Simulation summary

## KSnAs (P6_3mc)
rev-vdW-DF2 results
volumetric mass density: 4.08 g/cm³

## Pt8In2Al (P4/mmm)
DFT-r2SCAN results
cell volume per atom: 16 Å³ per atom

## BePtTe3 (R-3)
DFT-HSE06 results
calculated Eg: 0.0 eV

## Cs2Pt3S4 (Fmmm)
r²SCAN+rVV10 results
shear modulus G: 13 GPa
Young's modulus: 34 GPa